crystal, space group, system, functional, remark, result, measured
MoN, P6_3/mmc, +2.4% uniaxial strain along [0001], DFT (LDA), "doubtful: the average over energy may be far from the value at the Fermi level itself, and can even change the other way", N(E) within ~0.2 eV of EF 0.411 states/eV per atom, -
InGaAsSb, Pmm2, -, PET-OMAD-S (machine-learned potential), -, average volume per atom 28 Å³/atom, -
SnGeSi10, Cm, +2.4% biaxial strain in the (001) plane, DFT-PBEsol, -, d_max from Si to its first coordination shell 2.573 Å; strain perpendicular to the (001) plane -1.096 %, -
γ-CuI, -, -, revTPSS, -, average electron effective mass 0.16 m0, "electron mass 0.3 m_e (from emission band temperature shift, exciton-electron collision emission)"
BaPbZr2O6, P4/mmm, -, DFT-PBEsol, -, average volume per atom 14 Å³/atom, -
VCuO4, Imma, +1% uniaxial strain along [001], DFT-PBE, -, "theoretical direct gap Eg,dir 0.633 eV", -
MoFe, Cmme, +2% uniaxial strain along [100], DFT-PBE, -, N(E) within ~0.2 eV of EF 0.756 states/eV per atom; spin polarisation near the Fermi level -3.11 %; max. atomic spin moment ms 2.232 Bohr magnetons, -
V3GeSe8, -, "sheet, +2.4% biaxial strain in its plane", DFT (LDA), -, max. atomic spin moment ms 0.003 Bohr magnetons, -